Simulation summary

rhombohedral NaScSe2 [R-3m]; hybrid DFT (HSE06); volume 23.0 Å³/atom
Sc4Zr2SiN8 [C2/m]; DFT (r2SCAN); shear modulus 151 GPa; Young's modulus 367 GPa
monoclinic Tl2PbZrS4 [C2/c]; DD-r2SCANH with spin-orbit coupling; excess of the least direct gap over the band gap by DD-r2SCANH 0.92 eV
monoclinic Ti2NbC2 [C2/c]; DFT (r2SCAN); net magnetic moment 0.00 μB/atom
Ba7I2F12 [P-6]; DFT (r2SCAN); electron self-trapping energy 0.18 eV; depth of the self-trapped electron's level 1.39 eV
monoclinic K3HgInTeS3 [P2_1/c]; HSE06 with spin-orbit coupling; share of Rashba's pattern in the conduction edge's spins in HSE06 0.00 %; valley splitting of the valence edge in HSE06 0.000 meV; excess of the least direct gap over the band gap with spin-orbit coupling in HSE06 0.00 eV
TaPtAl [Cmcm]; DFT (r2SCAN); formation energy -0.73 eV/atom
cubic Sr6HfO8 [Fm-3m], (111) surface plane; DFT (r2SCAN) (remark: on (111), C next to Sr, H to O and Sr); barrier to splitting adsorbed CH4 in r2SCAN 0.41 eV
trigonal CoNi2Si6 [P-3m1], (0001) surface plane; the study of adsorption in HSE06+D4 (starting from r2SCAN's structures); adsorption energy of H by HSE06+D4 -0.01 eV; adsorption energy of S by HSE06+D4 -0.90 eV; adsorption energy of H less that of S by HSE06+D4 0.89 eV
monoclinic Zn10InGa3O16 [P2/m]; DFT (r2SCAN); density 5.93 g/cm³; cohesive energy 4.13 eV/atom
orthorhombic NbAgZn [Cmme]; DFT (r2SCAN); formation energy -0.03 eV/atom
orthorhombic ZrGe (zirconium monogermanide) [Cmcm]; DFT (r2SCAN); formation energy -0.86 eV/atom
monoclinic Cs3YIr2Te6 [C2/m], (001) surface plane; DFT (r2SCAN) (remark: about 2.2 eV more on a face of like energy); semilocal ionisation energy 0.94 eV; semilocal electron affinity -0.10 eV
tetragonal RaAc11Sb4Te8 [P4/mmm]; r2SCAN+rVV10; surface energy of the lowest termination of the easiest face 0.43 J/m²; work function of the lowest termination of the easiest face 1.67 eV
cubic TiSiO4 (titanium orthosilicate) [F-43m]; the study of doping limits (r2SCAN, against HSE06's band edges); n-type doping limit below the conduction-band bottom -0.40 eV
triclinic La31YCTe23 [P1], (010) surface plane; r2SCAN+rVV10; surface energy 0.96 J/m2
monoclinic Rb7Ce4GdS12 [P2/m]; hybrid DFT (HSE06); theoretical band gap 1.13 eV
hexagonal ZrCl2 (zirconium(II) chloride) [P6_3/mmc]; r2SCAN+D4; shear modulus 21 GPa; Young's modulus 53 GPa
hexagonal W2TeSe3 [P6_3/mmc]; DFT (r2SCAN); shear modulus 25 GPa; Young's modulus 60 GPa
rock-salt zirconium(IV) carbide [Fm-3m]; DFT (r2SCAN); theoretical band gap 0.00 eV
monoclinic Li10Lu10O19 [C2]; DFT (r2SCAN); theoretical band gap 2.25 eV
tetragonal CaPd4Al [P4/mmm]; DFT (r2SCAN); shear modulus 50 GPa; Young's modulus 131 GPa
hexagonal Nb2PS2 [P6_3/mmc]; r2SCAN+rVV10; volume 17.7 Å³/atom
NbZnGaAl [I-4m2], (112) surface; DFT (r2SCAN); surface energy 1.66 J/m2